{"formula": "NaBS2O8", "sg": "P2/c, monoclinic", "case": "conduction electrons", "xc": "r2SCAN + spin-orbit coupling", "peak thermoelectric power factor per relaxation time at 300 K [×10¹⁰ W/(m K² s)]": 3.2, "peak thermoelectric power factor per relaxation time at 600 K [×10¹⁰ W/(m K² s)]": 8.9, "peak thermoelectric power factor per relaxation time at 900 K [×10¹⁰ W/(m K² s)]": 16}
{"formula": "TlAgS", "sg": "Pnma", "xc": "HSE06", "high-frequency dielectric constant": 9.41, "refr. index": 3.07, "refractive index anisotropy (Δn)": 0.156, "normal-incidence reflectivity from ε∞": 0.258, "electronic polarizability volume [Å³ per formula unit]": 12.8}
{"formula": "ScGa2", "sg": "Imma", "xc": "r2SCAN", "resistivity ρ at 300 K [micro-ohm cm]": 26.0}
{"formula": "LiLa2MoO6", "sg": "P21/c, monoclinic", "xc": "r2SCAN+U", "one-dimensional rms displacement of Li atoms at 298 K [angstrom]": 0.127, "one-dimensional rms displacement of La atoms at 298 K [angstrom]": 0.083, "one-dimensional rms displacement of Mo atoms at 298 K [angstrom]": 0.068, "one-dimensional rms displacement of O atoms at 298 K [angstrom]": 0.092}
{"formula": "BaAg2SnSe3S", "sg": "P1, triclinic", "case": "valence-band holes", "xc": "HSE06 + spin-orbit coupling", "peak thermoelectric power factor per relaxation time at 300 K [×10¹⁰ W/(m K² s)]": 2.7, "peak thermoelectric power factor per relaxation time at 600 K [×10¹⁰ W/(m K² s)]": 7.5, "peak thermoelectric power factor per relaxation time at 900 K [×10¹⁰ W/(m K² s)]": 13}
{"formula": "CuBS2", "sg": "I-42d, tetragonal", "xc": "r2SCAN", "max. thickness-shear k² [%]": 0.2, "thin-film piezo coefficient e31f (max.) [C m⁻²]": 0.19, "(e31,f²/ε)_max [GPa]": 0.4}
{"formula": "Sr3B2N4", "sg": "Pm-3m, cubic", "xc": "r2SCAN", "electron Fröhlich parameter αe": 2.12, "binding energy of the electron polaron [meV]": 98, "polaron effective mass m*p (electron) [mₑ]": 0.59, "dimensionless Fröhlich hole–phonon coupling constant": 3.20, "polaronic binding energy of a hole [meV]": 150, "hole polaron effective mass [mₑ]": 1.9}
{"formula": "ZnAl2S4 (zinc thioaluminate)", "sg": "Fd-3m, cubic", "case": "at 300 K", "xc": "r2SCAN", "lattice component of thermal conductivity (κl) [W/mK]": 12, "lattice thermal conductivity without isotope scattering [W/mK]": 12, "lattice thermal conductivity at a crystallite size of 100 nm [W/mK]": 5.9, "thermal diffusivity of the lattice [mm²/s]": 5.9, "CV per unit volume [MJ/(m³ K)]": 2.00, "anharmonic phonon line width in % of frequency (heat-capacity-weighted average)": 1.4}